Compound	Space group	Method	Result
Na₂CePuS₄	P2/m, #10	DFT (r2SCAN)	electron DOS effective mass 14 mₑ; effective density of states at the conduction band edge at 300 K 1.3e+21 cm^-3; separation between the lowest conduction band and the next one of the same spin 0.05 eV; effective hole mass for density of states calculations 28 mₑ; valence-band effective DOS at 300 K 3.7e+21 cm^-3; valence-band separation E_v1 − E_v2 within the VBM spin channel 0.61 eV
Tl2MgGeSe4	I-42m	r2SCAN+rVV10	electron DOS effective mass 0.39 mₑ; effective density of states at the conduction band edge at 300 K 6e+18 cm^-3; gap to the next-higher conduction band 1.22 eV; hole effective mass m_p* 0.57 mₑ; effective hole mass for density of states calculations 1.0 mₑ; valence-band effective DOS at 300 K 2.7e+19 cm^-3
Ga₂SnTe	I4̄2d, #122	r2SCAN+rVV10	electron DOS effective mass 0.030 mₑ; effective density of states at the conduction band edge at 300 K 1.3e+17 cm^-3; gap to the next-higher conduction band 0.63 eV; hole effective mass m_p* 0.36 mₑ; effective hole mass for density of states calculations 0.69 mₑ; valence-band effective DOS at 300 K 1.4e+19 cm^-3
C₂₂H₁₂N₂	P2₁/c, #14	r2SCAN+rVV10	electron DOS effective mass 4.4 mₑ; effective density of states at the conduction band edge at 300 K 2.3e+20 cm^-3; gap to the next-higher conduction band 0.00 eV; hole effective mass m_p* 4.0 mₑ; effective hole mass for density of states calculations 4.5 mₑ; valence-band effective DOS at 300 K 2.4e+20 cm^-3
Sr₄GaNbO₈	P2₁/c, #14	DFT (r2SCAN)	electron DOS effective mass 5.9 mₑ; effective density of states at the conduction band edge at 300 K 3.6e+20 cm^-3; gap to the next-higher conduction band 0.00 eV; hole effective mass m_p* 8.1 mₑ; effective hole mass for density of states calculations 6.9 mₑ; valence-band effective DOS at 300 K 4.6e+20 cm^-3
CsKNa2Te2	P4mm	r2SCAN+rVV10	electron DOS effective mass 0.26 mₑ; effective density of states at the conduction band edge at 300 K 3.3e+18 cm^-3; gap to the next-higher conduction band 0.71 eV; hole effective mass m_p* 1.6 mₑ; effective hole mass for density of states calculations 3.0 mₑ; valence-band effective DOS at 300 K 1.3e+20 cm^-3
Cs2TaBr2Cl4	I4/mmm	r2SCAN+rVV10	electron DOS effective mass 2.1 mₑ; effective density of states at the conduction band edge at 300 K 7.5e+19 cm^-3; separation between the lowest conduction band and the next one of the same spin 0.00 eV; exchange splitting between the conduction band minima of the two spin channels 0.38 eV; hole effective mass m_p* 1.9 mₑ; effective hole mass for density of states calculations 1.1 mₑ
BaZnOSe	P63mc	DFT (r2SCAN)	electron DOS effective mass 0.27 mₑ; effective density of states at the conduction band edge at 300 K 3.5e+18 cm^-3; gap to the next-higher conduction band 0.16 eV; hole effective mass m_p* 1.1 mₑ; effective hole mass for density of states calculations 1.9 mₑ; valence-band effective DOS at 300 K 6.7e+19 cm^-3
AgPd(CO₃)₂	P1̄, #2	DFT (r2SCAN)	electron DOS effective mass 10 mₑ; effective density of states at the conduction band edge at 300 K 8.3e+20 cm^-3; separation between the lowest conduction band and the next one of the same spin 0.02 eV; hole effective mass m_p* 4.3 mₑ; effective hole mass for density of states calculations 6.5 mₑ; valence-band effective DOS at 300 K 4.2e+20 cm^-3
LiCoPaO4	Imma	r2SCAN+U	electron DOS effective mass 15 mₑ; effective density of states at the conduction band edge at 300 K 1.5e+21 cm^-3; separation between the lowest conduction band and the next one of the same spin 0.00 eV; hole effective mass m_p* 3.1 mₑ; effective hole mass for density of states calculations 6.9 mₑ; valence-band effective DOS at 300 K 4.5e+20 cm^-3
K2PbCeS4	P2/m	r2SCAN+rVV10	electron DOS effective mass 27 mₑ; effective density of states at the conduction band edge at 300 K 3.6e+21 cm^-3; gap to the next-higher conduction band 0.00 eV; hole effective mass m_p* 0.96 mₑ; effective hole mass for density of states calculations 1.2 mₑ; valence-band effective DOS at 300 K 3.3e+19 cm^-3
aluminium thiophosphate	I222, #23	r2SCAN+rVV10	electron DOS effective mass 1.2 mₑ; effective density of states at the conduction band edge at 300 K 3.4e+19 cm^-3; gap to the next-higher conduction band 1.19 eV; hole effective mass m_p* 2.0 mₑ; effective hole mass for density of states calculations 3.1 mₑ; valence-band effective DOS at 300 K 1.4e+20 cm^-3
C₉H₁₁CuNO₃	P1̄, #2	r2SCAN+rVV10	electron DOS effective mass 24 mₑ; effective density of states at the conduction band edge at 300 K 2.9e+21 cm^-3; separation between the lowest conduction band and the next one of the same spin 0.82 eV; effective hole mass for density of states calculations 23 mₑ; valence-band effective DOS at 300 K 2.7e+21 cm^-3; valence-band separation E_v1 − E_v2 within the VBM spin channel 0.36 eV
Bi₄Po₂O₉Br₂	P4mm, #99	r2SCAN+rVV10	electron DOS effective mass 0.25 mₑ; effective density of states at the conduction band edge at 300 K 3.1e+18 cm^-3; gap to the next-higher conduction band 1.85 eV; hole effective mass m_p* 2.8 mₑ; effective hole mass for density of states calculations 7.2 mₑ; valence-band effective DOS at 300 K 4.8e+20 cm^-3
C10H15NO2S	P21	r2SCAN+rVV10	electron DOS effective mass 20 mₑ; effective density of states at the conduction band edge at 300 K 2.3e+21 cm^-3; gap to the next-higher conduction band 0.00 eV; hole effective mass m_p* 6.9 mₑ; effective hole mass for density of states calculations 12 mₑ; valence-band effective DOS at 300 K 9.8e+20 cm^-3
NaP2	C2/m	DFT (r2SCAN)	electron DOS effective mass 0.72 mₑ; effective density of states at the conduction band edge at 300 K 1.5e+19 cm^-3; gap to the next-higher conduction band 0.54 eV; hole effective mass m_p* 0.61 mₑ; effective hole mass for density of states calculations 0.92 mₑ; valence-band effective DOS at 300 K 2.2e+19 cm^-3